Within r2SCAN+rVV10, antipolar Pbca-Hf0.5Zr0.5O2 with 12.5% of the host cations replaced by aluminum and 3.12% of the oxygen sites left vacant to compensate (in-plane cell vectors of the polar phase's (111) plane scaled by +2% biaxial strain, own orientation of lowest energy, one special quasi-random Hf14Zr14Al4O62 cell) is found to have an effective coordination number around O of 3.2 and a d_mean(O), bond length of 2.102 Å. polar o-Hf0.5Zr0.5O2 co-doped with cation-site Ta (12.5%) and anion-site N (6.25%) (zero stress, one Hf14Zr14Ta4O60N4 special quasirandom structure (SQS)) was studied in r2SCAN+rVV10, where its effective coordination number around O equals 3.4, its d_mean(O), bond length equals 2.130 Å, its effective coordination number around N equals 3.7 and its d_mean(N), bond length equals 2.102 Å. Within r2SCAN+rVV10, (Al, V) co-doped monoclinic ZrO2 (P21/c) with 3.12% Al and 3.12% V on the cation sites (zero stress, one Zr30AlVO64 special quasirandom structure (SQS)) is found to have an effective coordination number around O of 3.3 and a d_mean(O), bond length of 2.113 Å. Within r2SCAN+rVV10, cation-codoped polar orthorhombic ZrO2 containing Mg (6.25% of cation sites) and Mo (6.25% of cation sites) (zero stress, one Zr28Mg2Mo2O64 special quasirandom structure (SQS)) is found to have an effective coordination number around O of 3.3 and a d_mean(O), bond length of 2.117 Å. Within r2SCAN+rVV10, polar orthorhombic (Pca21) Hf0.5Zr0.5O2 with K on 6.25% of the cation sites and compensating vacancies on 4.69% of the O sites (stress-free, one quasi-random Hf15Zr15K2O61 cell) (remark: a more distorted form of the stress-free polar phase is lower) is found to have an effective coordination number around O of 3.2 and a d_mean(O), bond length of 2.129 Å. Within r2SCAN+rVV10, zb-Zn0.67Mg0.33O:La with La on 12.5% of cation sites and compensating cation vacancies on 6.25% (zero stress, one Zn23Mg16La6O48 special quasirandom structure (SQS)) is found to have an effective coordination number around O of 3.4 and a d_mean(O), bond length of 1.983 Å. Within r2SCAN+rVV10, polar orthorhombic (Pca21) Hf0.5Zr0.5O2 with Be on 3.12% of the cation sites and compensating vacancies on 1.56% of the O sites (in-plane cell vectors of the polar phase's (111) plane scaled by 0% biaxial strain, own orientation of lowest energy, one special quasi-random Zr16Hf15BeO63 cell) is found to have an effective coordination number around O of 3.2 and a d_mean(O), bond length of 2.106 Å. Sc-doped layered hexagonal Zn0.67Mg0.33O with charge-compensating cation vacancies (Sc on 12.5%, vacancies on 6.25% of cation sites), layers held flat (zero stress, one Zn23Mg16Sc6O48 special quasirandom structure (SQS)) was studied in r2SCAN+rVV10, where its effective coordination number around O equals 4.4 and its d_mean(O), bond length equals 2.032 Å. Within r2SCAN+rVV10, HfO2 in the orthorhombic Pbcn structure with 3.12% Mg and 3.12% Mo substitution on the cation sublattice (zero stress, one Hf30MgMoO64 special quasirandom structure (SQS)) is found to have an effective coordination number around O of 2.9 and a d_mean(O), bond length of 2.068 Å. the antipolar Pbca phase of HfO2 with Mg and Ta substituted on 3.12% and 6.25% of the cation sites, respectively (zero stress, one Hf29Ta2MgO64 special quasirandom structure (SQS)) was studied in r2SCAN+rVV10, where its effective coordination number around O equals 3.4 and its d_mean(O), bond length equals 2.124 Å.